Computed values

Formula  Case  Functional  Remark  Infrared intensity I⊥ (per cell, field perpendicular to the surface plane) [km/mol]
α-cristobalite SiO2(101) with 4.9 single silanols per nm²  band of the antisymmetric Al-O stretch of OH bonded to Al (mixed with the bend of OH bonded to Si; one mode per cell) at the reacting site before the step Al-O-H* + Hf(NMe2)4 → Al-O-Hf(NMe2)3* + HNMe2 (earlier: AlMe3 monomer binds at O-H and loses Me as CH4, then H2O replaces the grafted group's Me with OH, releasing CH4 (twice)), 1.6 nm² cell  rev-vdW-DF2  not checked against measurements  48